Task: estimate the an NMR calculation (GIPAW in r2SCAN-L, calibrated on measured shifts) result for t-barium tetrafluorostannate (element: F).
Answer: mean ¹⁹F NMR shift -46 ppm